Simulation summary

At the r2SCAN meta-GGA level, a complex of a F substitutional on O and a Hf substitutional on Y in cubic Y2O3 (charge state 0, at the Y site coordinated by 6 O at 2.25–2.33 Å) (remark: such values missed their lab check) shows an initial-state ΔBE(O 1s) vs. defect-free crystal (single atom at r = 3.7 Å from defect center) of -0.18 eV, an initial-state ΔBE(O 1s) vs. defect-free crystal (single atom at r = 3.8 Å from defect center) of -0.29 eV, an initial-state ΔBE(O 1s) vs. defect-free crystal (single atom at r = 4.1 Å from defect center) of 0.41 eV and an initial-state ΔBE(O 1s) vs. defect-free crystal (single atom at r = 4.7 Å from defect center) of -0.21 eV.
At the r2SCAN meta-GGA level, La on Zr's site next to P on Si's site in ZrSiO4 in I41/amd (charge 0) (remark: such values missed their lab check) shows an initial-state contribution to the O 1s XPS binding-energy shift from the pristine crystal, averaged over 2 atoms 1.4 Å from the defect centre of 0.60 eV, an initial-state ΔBE(O 1s) vs. defect-free crystal (single atom at r = 2.5 Å from defect center) of -0.49 eV, an initial-state ΔBE(O 1s) vs. defect-free crystal (single atom at r = 2.6 Å from defect center) of -0.49 eV, an initial-state contribution to the O 1s XPS binding-energy shift from the pristine crystal, averaged over 2 atoms 2.8 Å from the defect centre of 0.85 eV, an initial-state contribution to the O 1s XPS binding-energy shift from the pristine crystal, averaged over 2 atoms 3.0 Å from the defect centre of -0.40 eV and an initial-state contribution to the O 1s XPS binding-energy shift from the pristine crystal, averaged over 2 atoms 3.8 Å from the defect centre of -0.36 eV.
According to r2SCAN meta-GGA, Ba on Hf's site next to interstitial F in monoclinic HfO2 in P21/c (charge -3, on the O site with 3 Hf at 2.04 to 2.14 Å) (remark: such values missed their lab check) has an initial-state ΔBE(O 1s) vs. defect-free crystal (single atom at r = 3.1 Å from defect center) of -0.93 eV, an initial-state ΔBE(O 1s) vs. defect-free crystal (single atom at r = 3.2 Å from defect center) of -0.89 eV, an initial-state ΔBE(O 1s) vs. defect-free crystal (single atom at r = 3.3 Å from defect center) of -0.77 eV, an initial-state ΔBE(O 1s) vs. defect-free crystal (single atom at r = 3.5 Å from defect center) of -0.76 eV, an initial-state ΔBE(O 1s) vs. defect-free crystal (single atom at r = 3.7 Å from defect center) of -0.59 eV and an initial-state contribution to the O 1s XPS binding-energy shift from the pristine crystal, averaged over 2 atoms 4.0 Å from the defect centre of -0.97 eV.
At the r2SCAN meta-GGA level, a complex of a F substitutional on O and a Si substitutional on Zr in monoclinic ZrO2 (charge state -1, at the O site coordinated by 4 Zr at 2.15–2.27 Å) (remark: such values missed their lab check) shows an initial-state ΔBE(O 1s) vs. defect-free crystal (single atom at r = 2.2 Å from defect center) of 0.10 eV, an O 1s binding energy shift from the defect-free crystal in the initial-state approximation, for one atom 2.5 Å from the defect centre (lower value of 2 site types at this distance) of -0.67 eV, an initial-state O 1s core-level binding energy shift relative to the pristine crystal for an atom 2.5 Å from the defect center (higher value of 2 inequivalent site types at that distance) of -0.56 eV, an initial-state ΔBE(O 1s) vs. defect-free crystal (single atom at r = 2.6 Å from defect center) of -0.04 eV, an initial-state ΔBE(O 1s) vs. defect-free crystal (single atom at r = 3.0 Å from defect center) of 0.11 eV and an O 1s binding energy shift from the defect-free crystal in the initial-state approximation, for one atom 3.2 Å from the defect centre (lower value of 2 site types at this distance) of -0.71 eV.
At the r2SCAN meta-GGA level, a complex of a P substitutional on Si and the Hf vacancy in zircon-type HfSiO4 (charge state -3) (remark: such values missed their lab check) shows an initial-state contribution to the O 1s XPS binding-energy shift from the pristine crystal, averaged over 2 atoms 4.5 Å from the defect centre of -0.59 eV.
At the r2SCAN meta-GGA level, a complex of a La substitutional on Zr and the O vacancy in ordered Hf0.5Zr0.5O2 in Pc (+1 charge state, polar o-phase, Hf and Zr ordered on alternate (001) planes, O site with O–Zr = 2.04–2.16 Å (×2) and O–Hf = 2.13 Å (×1)) (remark: such values missed their lab check) shows an initial-state ΔBE(O 1s) vs. defect-free crystal (single atom at r = 2.4 Å from defect center) of -0.03 eV, an initial-state ΔBE(O 1s) vs. defect-free crystal (single atom at r = 2.5 Å from defect center) of 0.55 eV, an initial-state ΔBE(O 1s) vs. defect-free crystal (single atom at r = 2.6 Å from defect center) of -0.04 eV, an initial-state ΔBE(O 1s) vs. defect-free crystal (single atom at r = 2.7 Å from defect center) of -0.14 eV, an O 1s binding energy shift from the defect-free crystal in the initial-state approximation, for one atom 2.8 Å from the defect centre (lower value of 2 site types at this distance) of -0.04 eV and an initial-state O 1s core-level binding energy shift relative to the pristine crystal for an atom 2.8 Å from the defect center (higher value of 2 inequivalent site types at that distance) of 0.34 eV.
At the r2SCAN meta-GGA level, a complex of an Al substitutional on Mg and a N substitutional on O in MgO in Fm-3m (charge state 0) (remark: such values missed their lab check) shows an initial-state contribution to the O 1s XPS binding-energy shift from the pristine crystal, averaged over 4 atoms 2.3 Å from the defect centre of 0.27 eV and an initial-state ΔBE(O 1s) vs. defect-free crystal (single atom at r = 3.0 Å from defect center) of 0.33 eV.
At the r2SCAN meta-GGA level, a complex of a Si substitutional on La and a H interstitial defect in hexagonal La2O3 (charge state -2) (remark: such values missed their lab check) shows an initial-state ΔBE(O 1s) vs. defect-free crystal (single atom at r = 0.6 Å from defect center) of 0.33 eV, an initial-state ΔBE(O 1s) vs. defect-free crystal (single atom at r = 2.7 Å from defect center) of 0.52 eV, an initial-state ΔBE(O 1s) vs. defect-free crystal (single atom at r = 2.8 Å from defect center) of -0.16 eV, an initial-state ΔBE(O 1s) vs. defect-free crystal (single atom at r = 2.9 Å from defect center) of -0.05 eV, an initial-state ΔBE(O 1s) vs. defect-free crystal (single atom at r = 3.2 Å from defect center) of -0.15 eV and an initial-state ΔBE(O 1s) vs. defect-free crystal (single atom at r = 3.3 Å from defect center) of 0.31 eV.
At the r2SCAN meta-GGA level, a complex of a K substitutional on Sn and the O vacancy in α-SnO in P4/nmm (charge state +1) (remark: such values missed their lab check) shows an O 1s binding energy shift from the defect-free crystal in the initial-state approximation, for one atom 2.4 Å from the defect centre (lower value of 2 site types at this distance) of -0.15 eV, an initial-state O 1s core-level binding energy shift relative to the pristine crystal for an atom 2.4 Å from the defect center (higher value of 2 inequivalent site types at that distance) of -0.09 eV, an O 1s binding energy shift from the defect-free crystal in the initial-state approximation, for one atom 3.1 Å from the defect centre (lower value of 2 site types at this distance) of -0.27 eV, an initial-state O 1s core-level binding energy shift relative to the pristine crystal for an atom 3.1 Å from the defect center (higher value of 2 inequivalent site types at that distance) of 0.19 eV, an initial-state ΔBE(O 1s) vs. defect-free crystal (single atom at r = 3.2 Å from defect center) of 0.23 eV and an initial-state ΔBE(O 1s) vs. defect-free crystal (single atom at r = 4.1 Å from defect center) of 0.27 eV.
According to r2SCAN meta-GGA, a complex of an Y substitutional on Ge and the O vacancy in quartz-type GeO2 (charge state +1) (remark: such values missed their lab check) has an initial-state ΔBE(O 1s) vs. defect-free crystal (single atom at r = 4.0 Å from defect center) of 2.68 eV, an initial-state ΔBE(O 1s) vs. defect-free crystal (single atom at r = 4.7 Å from defect center) of 0.90 eV, an initial-state ΔBE(Ge 2p) vs. defect-free crystal (single atom at r = 5.1 Å from defect center) of 1.28 eV, an initial-state ΔBE(Ge 2p) vs. defect-free crystal (single atom at r = 5.3 Å from defect center) of 1.29 eV and an initial-state ΔBE(O 1s) vs. defect-free crystal (single atom at r = 6.6 Å from defect center) of 0.96 eV.
At the r2SCAN meta-GGA level, an Au substitutional on Ti in antiferrodistortive TiSrO3 (charge state -1) (remark: such values missed their lab check) shows a mean O 1s BE shift vs. defect-free bulk in the initial-state approximation (2 atoms 2.0 Å from the defect centre, lower-valued of 2 groups at this distance) of 0.56 eV, an initial-state ΔE_B(O 1s) w.r.t. perfect crystal (avg. of 2 atoms at r = 2.0 Å from defect center, higher-valued of 2 site types at this r) of 0.65 eV and an initial-state contribution to the O 1s XPS binding-energy shift from the pristine crystal, averaged over 2 atoms 2.3 Å from the defect centre of -0.40 eV.
At the r2SCAN meta-GGA level, a complex of an Y substitutional on Al and a Zr substitutional on Al in alpha-Al2O3 (charge state +1) (remark: such values missed their lab check) shows an initial-state contribution to the O 1s XPS binding-energy shift from the pristine crystal, averaged over 3 atoms 1.6 Å from the defect centre of 0.44 eV, an initial-state contribution to the O 1s XPS binding-energy shift from the pristine crystal, averaged over 3 atoms 2.8 Å from the defect centre of 0.06 eV, an initial-state contribution to the O 1s XPS binding-energy shift from the pristine crystal, averaged over 3 atoms 3.0 Å from the defect centre of 0.77 eV and an initial-state contribution to the O 1s XPS binding-energy shift from the pristine crystal, averaged over 3 atoms 4.4 Å from the defect centre of 0.50 eV.